DFT results

cubic SrF2 [Fm-3m]; B3LYP; computed lowest direct bandgap 9.444 eV
CrNi3 [R-3m], -1.2% biaxial strain in the (0001) plane; MEAM (force field); energy difference ΔE with respect to the unstrained lattice 4.013 meV/atom; half-trace of the in-plane stress tensor (compression negative) -4.975 GPa